Computed values

Within DFT (r2SCAN), a S-on-O substitution (SO) (5-fold site) in NbLaBa2O6 (space group C2/m, No. 12) (1 in 24) is found to have a ΔE_sub of 2.94 eV.